First-principles data

PS3F (No. 7), +3.6% equibiaxial strain in (100), other strain components zero by LDA → harmonic average of the effective mass of holes over crystal directions 1.526 m₀
SnBr2I2 (No. 15), external pressure of 0.5 GPa by rev-vdW-DF2 (remark: doubtful) → harmonic average of the effective mass of holes over crystal directions 1.587 m₀
MgGeAs2 (I-42d), +2.4% biaxial strain in the (100) plane by GLLB-SC → harmonic average of the effective mass of holes over crystal directions 0.208 m₀
CaAsO3 (No. 148) by r²SCAN+D3(BJ) (remark: doubtful) → harmonic average of the effective mass of holes over crystal directions 0.984 m₀
rhombohedral BiFeO3, shear strain of +3.6% between the [1-100] and [11-20] directions by r²SCAN (remark: doubtful) → harmonic average of the effective mass of holes over crystal directions 1.507 m₀
KAuCl4 (No. 15) by SCAN+rVV10 → harmonic average of the effective mass of holes over crystal directions 2.362 m₀
Si2H2Cl4 (No. 14) by LDA (remark: doubtful) → harmonic average of the effective mass of holes over crystal directions 5.804 m₀
C4H16Cl6N2Pt (No. 71), under uniaxial strain of -1.6% in the [100] direction by rVV10 (remark: doubtful) → harmonic average of the effective mass of holes over crystal directions 4.874 m₀
Ge3Cl8 (F-43c) by PBEsol+D3(BJ) (remark: doubtful) → harmonic average of the effective mass of holes over crystal directions 4.994 m₀
C3H3BrO2 (No. 36), external pressure of 1 GPa by r²SCAN+rVV10 → harmonic average of the effective mass of holes over crystal directions 4.854 m₀, 50th-percentile optical transition energy 8.824 eV
MgAg2SnS4 (No. 111) by SCAN → harmonic average of the effective mass of holes over crystal directions 0.450 m₀
Zn2OS (No. 59) by r²SCAN → harmonic average of the effective mass of holes over crystal directions 0.596 m₀